Crystal	Space group	System	Functional	Calculated E_g [eV]
NaCdAs	Pnma	(001) surface, 8.0 Å film	HSE06	0.66